Computed values

formula	system	method	remark	¹⁷O NMR quadrupolar coupling parameter C_Q [MHz]	EFG asymmetry parameter η
InGaZnO4 in the amorphous phase	O atom (bonded to 2 Ga and 2 Zn; 3.32 Å from the defect) at interstitial H (charge +1; as a hydroxyl; nearest metals Ga at 2.4 Å, In at 2.6 Å, Ga at 2.8 Å, Ga at 2.9 Å and Zn at 3.0 Å)	r2SCAN meta-GGA	such values missed their lab check; a learned potential made the glass; includes a lasting rearrangement of the glass	3.60	0.41